Simulation summary

tetragonal SnAs(100) slab in I4mm, No. 107, 7.9 Å slab | DFT-PBEsol | specific surface energy: 0.66 J/m^2
orthorhombic TbSeO3Cl(010) slab in Pnma, No. 62, 7.0 Å slab | DFT-PBEsol | specific surface energy: 0.37 J/m^2
rhombohedral TiTa2Ru4Al(11-20) slab in R-3m, No. 166, 4.3 Å slab | DFT-HSE06 (remark: doubtful: it includes the strain energy of another functional's geometry) | specific surface energy: 2.71 J/m^2
tetragonal CoIn2(101) slab in I4/mcm, No. 140, 8.4 Å slab | MACE-MPA-0 (machine-learned potential) (remark: doubtful: the cells may differ in a second way, such as a distortion that only some of them made, so their differences needn't come from the stated change) | specific surface energy: 0.86 J/m^2
Sc2GeSe in R-3m, (10-10) surface, 6.6 Å film | PET-OMat-S (machine-learned potential) | specific surface energy: 1.33 J/m^2
monoclinic Mn2Ni4Zn3(001) slab in C2/m, No. 12, 7.4 Å slab | AM05 (remark: doubtful: it includes the strain energy of another functional's geometry) | specific surface energy: 2.27 J/m^2
hexagonal NbInS2(11-20) slab in P-6m2, No. 187, 8.2 Å slab | DFT-HSE06 (remark: doubtful: it includes the strain energy of another functional's geometry) | specific surface energy: 1.20 J/m^2
hexagonal Ba2Cu6P3(10-10) slab in P-62m, No. 189, 20.0 Å slab | DFT-PBEsol (remark: doubtful: the cells may differ in a second way, such as a distortion that only some of them made, so their differences needn't come from the stated change) | specific surface energy: 0.52 J/m^2